Simulation summary

SrLaIrO6 [P-31c]
functional: r2SCAN meta-GGA
EFG V_zz (Ir): 8.61 ×10²¹ V/m²
Ir quadrupolar asymmetry parameter η_Q: 0.00
magnitude of C_Q(Ir): 170 MHz
frequency of the uppermost Ir NQR line: 85.0 MHz

SrAuScTe3 [Cmcm]
functional: r²SCAN+rVV10
EFG V_zz (Au): 6.64 ×10²¹ V/m²
Au quadrupolar asymmetry parameter η_Q: 0.54

BaNiO2 [Cmcm], La on Ba's site, in the growth that favours it most
functional: r²SCAN with HSE06 band edges
remark: further charges may be stable
formation energy with the Fermi level at midgap: 1.02 eV

P-3m1 Ta2C (10-10)/Pnna BiNbO4 (110)
functional: r²SCAN+rVV10 with HSE06 band edges
remark: this method failed a lab check: a barrier's change between two metals on one substrate
E_c − E_F at the interface: 0.51 eV

Ba4Zn3Ga2 [C2/m]
functional: r2SCAN meta-GGA
magnetic moment per atom: 0.00 Bohr magnetons per atom

Mg2Ir2Ge [P4/mbm], Ir-193 Moessbauer spectrometry
functional: r2SCAN meta-GGA
iridium quadrupole splitting Δ: -2.08 mm/s
EFG V_zz (Ir): -13.5 ×10²¹ V/m²
Ir quadrupolar asymmetry parameter η_Q: 0.04

Ba8Bi4OF2 [I4/mmm]
functional: HSE06+SOC
Seebeck coefficient along c at zero doping and T = 300 K: 710 μV/K

KOs(PO4)2 [R-3]
functional: r2SCAN meta-GGA
magnitude of C_Q(Os): 94.0 MHz
frequency of the uppermost Os NQR line: 47.7 MHz

Th2OsI2 [R-3m], 189Os Mössbauer spectrum
functional: r²SCAN+rVV10
osmium nuclear quadrupole coupling e²Qq: -12.62 mm/s
EFG V_zz (Os): -17.7 ×10²¹ V/m²
Os quadrupolar asymmetry parameter η_Q: 0.00

Al6C3N2 [R-3m], antisite nitrogen on the carbon sublattice, Wyckoff position 6c at (0, 0, 0.13), growth conditions giving the defect its lowest formation energy
functional: r²SCAN with HSE06 band edges
remark: further charges may be stable; Its formation energy is below zero at every Fermi level, so either the crystal takes up this defect in bulk, or a competing phase that would limit it isn't listed
formation energy with the Fermi level at midgap: -0.88 eV

Fe2CoPt5 [Pbam]
functional: r2SCAN meta-GGA
EFG V_zz (Fe): -0.83 ×10²¹ V/m²

LaTiSbO6 [P312], holes
functional: HSE06+SOC
remark: The holes are so heavy that they may hop rather than move in bands, which the calculation assumes
thermoelectric power at 600 K and a carrier density of 1e+18 cm⁻³: 866 μV/K
thermoelectric power at 600 K and a carrier density of 1e+19 cm⁻³: 667 μV/K
thermoelectric power at 600 K and a carrier density of 1e+20 cm⁻³: 469 μV/K
thermoelectric power at 600 K and a carrier density of 1e+21 cm⁻³: 271 μV/K